Computed values

Formula, Symmetry, System, Method, Remark, Result
Rb2CP2, #12, -, DFT (r2SCAN), -, E_f -0.28 eV/atom
NbRh2Cu, #225, -, DFT (PBEsol), -, computed electronic band gap 0.00 eV
TiTaAlC, #187, -, LDA+SOC, -, computed electronic band gap 0.00 eV
Sn2CuIn, #123, -, DFT-LDA, -, V/N 21.3 Å³/atom
CuAuSn, #139, +1% biaxial strain in the (001) plane, hybrid DFT (HSE06), -, computed electronic band gap 0.00 eV
2H-VTe2, -, on the lattice of MoTe2, r²SCAN+rVV10, -, average nearest-neighbor distance 2.693 Å; average of the 6 shortest interatomic distances from the V site 2.693 Å
Sc2N, #186, -, r²SCAN+D3(BJ), -, E_f -1.48 eV/atom
Ag6Zn, #12, -, r²SCAN+SOC, doubtful: it includes the strain energy of another functional's geometry, E_f 0.00 eV/atom